When subsurface interstitial B under the Si-terminated tetragonal WSi2(112) surface (1.2 B atoms/nm², most stable site up to 2.15 Å deep) is calculated with RPBE on rescaled rev-vdW-DF2 geometries (remark: the same calculation in rev-vdW-DF2 missed its lab check on pure metals), the energy of absorption per B atom from BH3 gas with release of 3/2 H2 gas (negative if exothermic) is -0.16 eV. We ran BEEF-vdW on rescaled rev-vdW-DF2 geometries on subsurface interstitial C under the stepped Rh(211) surface (1.4 C atoms/nm², most stable site 2.15 to 4.3 Å deep) (remark: the same calculation in rev-vdW-DF2 missed its lab check on pure metals) and found that its absorption energy E_abs (C from gaseous CH4 minus 2 H2, negative values exothermic) is 2.09 eV and its ΔE vs. C(ads) is 1.01 eV. When an interstitial S atom beneath the Ru(10-11) surface (S in its lowest-energy position at 2.15–4.3 Å depth, 1.5 atoms nm⁻²) is calculated with rev-vdW-DF2 (remark: this method missed its lab check on pure metals; a host atom moved far off its site), the E_abs (S reference: H2S(g) − H2(g), exothermic if < 0) is 2.51 eV and the ΔE vs. S(ads) is 5.64 eV. We ran BEEF-vdW on rescaled rev-vdW-DF2 geometries on Cl at a subsurface interstitial site of Si-terminated IrSi(011) (axis convention b < a < c, θ(Cl) = 1.3 nm⁻², preferred site 0–2.15 Å deep) (remark: the same calculation in rev-vdW-DF2 missed its lab check on pure metals; a host atom moved far off its site; metastable, as a structure with a displaced host atom lies over 1 eV lower) and found that its Cl absorption energy relative to gas-phase HCl − ½ H2 (negative = exothermic) is 5.41 eV and its ΔE vs. Cl(ads) is 6.76 eV. When subsurface interstitial Si under the ferromagnetic Ni(100) surface (Si in its lowest-energy position at 2.15–4.3 Å depth, 1.8 atoms nm⁻²) is calculated with BEEF-vdW on rescaled rev-vdW-DF2 geometries (remark: the same calculation in rev-vdW-DF2 missed its lab check on pure metals; metastable, as a structure with a displaced host atom lies over 1 eV lower), the absorption energy (Si taken from solid Si, negative if exothermic) is 1.81 eV and the ΔE vs. Si(ads) is 2.86 eV. When hexagonal MoSi2(10-11), Si termination, with F in a subsurface interstitial site (F in its lowest-energy position at 2.15–4.3 Å depth, 1.4 atoms nm⁻²) is calculated with rev-vdW-DF2 (remark: this method missed its lab check on pure metals; metastable, as a structure with a displaced host atom lies lower), the F absorption energy relative to gas-phase HF − ½ H2 (negative = exothermic) is 3.38 eV and the ΔE vs. F(ads) is 4.62 eV. We ran rev-vdW-DF2 on N at a subsurface interstitial site of Si-terminated PtSi(011) (axis convention b < a < c, θ(N) = 1.3 nm⁻², preferred site 0–2.37 Å deep) (remark: this method missed its lab check on pure metals; a whole plane shifted sideways, so it may depend on the slab's size) and found that its energy of absorption per N atom from NH3 gas with release of 3/2 H2 gas (negative if exothermic) is 1.96 eV. When subsurface interstitial N under the Si-terminated C49-TiSi2(021) surface (axes a < c < b, 1.2 N atoms/nm², most stable site 2.37 to 4.73 Å deep) is calculated with rev-vdW-DF2 (remark: this method missed its lab check on pure metals; the real surface would probably be partly covered by its own adatoms), the energy of absorption per N atom from NH3 gas with release of 3/2 H2 gas (negative if exothermic) is 1.58 eV and the ΔE vs. N(ads) is 2.05 eV.